Simulation summary

## (0001)-oriented α-Al₂O₃ with a hydroxylated surface (15.3 bridging OH sites/nm²), band of the Al-O stretch of OH bonded to two Al and Hf (mixed with the Al-O stretch of OH bonded to two Al; one mode per cell) at the reacting site after the step O-H* + O-Hf(OH)3* → (O)2Hf(OH)2* + H2O (earlier: HfCl4 binds at O-H and loses Cl as HCl, then H2O replaces the grafted group's Cl with OH, releasing HCl (three times)), 1.4 nm² cell
rev-vdW-DF2 results
remark: the product may have lower forms
d_avg of the bonds involved in the stretching mode: 1.847 Å

## amorphous In-Ga-Zn-O (In:Ga:Zn = 1:3:2), metal with a share of the trapped electrons at an O vacancy holding one H (charge -1; with two electrons trapped on metals)
LAK on r2SCAN geometries results
remark: such values missed their lab check; a learned potential made the glass; some sites may ionize in a larger cell; some sites aren't minima in HSE06; some sites include a lasting rearrangement of the glass; most sites are probably less stable than at charge +1
absolute ⁷¹Ga C_Q (mean of 22 sites where that metal is Ga): 24.0 MHz
smallest magnitude of the ⁷¹Ga quadrupole coupling constant C_Q over 22 sites where the metal is Ga: 13.6 MHz
maximum absolute ⁷¹Ga quadrupolar coupling constant C_Q among 22 sites where that atom is Ga: 44.7 MHz
1σ scatter in the magnitude of C_Q(⁷¹Ga) over 22 sites occupied by Ga: 7.3 MHz

## one B adatom on a bare (010)-oriented NiSi surface (Pnma cell with its shortest axis along b)
r2SCAN+rVV10 results
remark: this method missed its lab check on barriers; it lies within the top layers, so is no ordinary adatom; probably depends on the cell's size; the thin slab distorts; the surface is metastable, as it has a lower form
activation energy for adatom hopping in the second easiest direction: 1.265 eV

## β-Si₃N₄(0001) terminated with 6.0 OH and 6.0 NH per nm², at an adsorbed HCl coverage of 0.7 per nm², 1.50 nm² cell
r2SCAN+rVV10 results
remark: from a provisional projection; the starting surface has a lower form
average H–N ICOHP of added H bonded to 1 N: -8.65 eV
mean BO(H–N) by ICOBI, added H bonded to 1 N: 0.77

## (CH₃)₂NNH₂* → N(CH₃)₂* + NH₂* on CO-precovered Rh(111) (9.9 CO/nm²), 1.01 nm² cell
harmonic transition-state theory on RPBE//rev-vdW-DF2 results
remark: the surface itself rearranges; the layer rearranges into a higher form than its reference, and a lower one may exist; the saddle is mainly another motion than the bond's breaking; may be too fast, as any rise to the separated fragments isn't counted; the reactant is unbound in this method, so this means little
log10 of the forward rate constant in s⁻¹ at 200 °C: -0.6
log10 of the forward rate constant in s⁻¹ at 300 °C: 2.0
log10 of the forward rate constant in s⁻¹ at 400 °C: 3.9

## reaction C2* → 2 C* on Ru/Si-terminated CsCl-type RuSi(110) precovered with 12.3 Si per nm², 0.97 nm² cell
optB88-vdW//rev-vdW-DF2 results
remark: the same calculation in rev-vdW-DF2 missed its lab check on clean surfaces' barriers; the surface itself rearranges; the saddle has no imaginary mode on a rigid slab
E_a from the adsorbed reactant: 1.29 eV

## amorphous In-Ga-Zn-O (In:Ga:Zn = 5:1:6), O atom (of a hydroxyl; neighbours In at 2.12 Å (which has 5 O), In at 2.14 Å (5 O), In at 2.63 Å (6 O); H at 0.991 Å; 0.99 Å from the defect) at interstitial H (charge +1; as a hydroxyl; nearest metals Ga at 2.6 Å, In at 2.7 Å, In at 2.8 Å, In at 2.9 Å and Zn at 3.3 Å), 1 eV broadening, energy scale calibrated to ZnO's measured peak
r2SCAN with half a core hole results
remark: not checked against measurements; a learned potential made the glass
X-ray absorption cross-section σ at O K-edge peak 1 of 4: 0.75 Mb
O K-edge XAS peak cross-section (peak 2 of 4): 1.38 Mb
σ_abs at the 3rd of 4 O K-edge peaks: 0.46 Mb
O K-edge NEXAFS peak height (absolute cross section, 4th of 4 peaks): 0.39 Mb

## Ge(100)-(2×1) with one OH and one H coadsorbed on each dimer in a non-alternating arrangement along the row, N atom (in C6H18N3Sn; bonded to 2 C and Sn; one of 3 alike) of the adsorbed product of the step O-H* + Sn(NMe2)4 → O-Sn(NMe2)3* + HNMe2, coverage 0.78 per nm²
r2SCAN+rVV10 results
remark: the product may have lower forms
nitrogen–carbon bond length: 1.45 Å
nitrogen–tin bond length: 2.00 Å
z − z(top heavy atom of the adsorbate-free surface): 2.4 Å

## m-zirconia, Cl_O, on the O site with 3 Zr neighbours at a mean 2.09 Å, net spin 0 μB at charge +1 and 1 μB at charge 0
hybrid DFT (HSE06) results
generalised configuration coordinate offset ΔQ between the +1 and 0 charge states: 1.72 amu^½ Å
largest atomic displacement between the +1 and 0 charge states: 0.17 Å

## amorphous In-Ga-Zn-O (In:Ga:Zn = 4:1:1), O atom (bonded to 2 In and 1 Ga; 3.68 Å from the defect) at an O vacancy holding one H (charge -1; as H on metal; the missing O was bonded to 4 In; nearest metals In at 1.9 Å, In at 1.9 Å, In at 2.2 Å, In at 2.7 Å and In at 3.9 Å)
DFT (r2SCAN) results
remark: not checked against measurements; a learned potential made the glass; it may ionize in a larger cell; metals trap two of the electrons, and in HSE06 such forms are almost never as stable as charge +1; without the cell's charged background, about 0.2 eV higher per unit of positive charge; with the core hole its sign may differ
initial-state O 1s core-level shift (CLS) from the mean O binding energy in the defect-free film: -0.20 eV
ΔE_B(O 1s, initial state) with respect to the same site in the defect-free cell: -0.26 eV

## glassy Nb₂O₅, reaction Nb-O + NH3 → Nb-NH2 + H-O of one molecule with one Nb-O bond, at the bond with the lowest transition state found
rev-vdW-DF2 on r2SCAN+rVV10 geometries results
remark: barely checked against measurements; a learned potential made the glass; probably about 0.2 eV too low, to judge by coupled cluster on molecules; the search is unsure in glasses with a metal
E_act with respect to the molecule's most favorable state next to the bond: 1.20 eV

## Mo substituting for Ti at the (113) twin boundary in C54 TiSi2, one solute atom per 0.72 nm², with a the shortest axis and c the longest
DFT (r2SCAN) results
remark: not checked against measurements; the fracture surfaces are metastable
Rice-Wang embrittlement energy per solute atom, signed negative for embrittlers and positive for cohesion enhancers, solute at its lowest-energy site on either fracture surface: -0.01 eV
ΔW_sep per unit area with the solute on its preferred fracture surface, at the most stable site: 0.00 J m⁻²
free-surface segregation energy ΔE_seg^FS in TiSi₂, relative to the solute on a substitutional bulk site, for the most stable site on either fracture surface (negative = segregation favored): -0.05 eV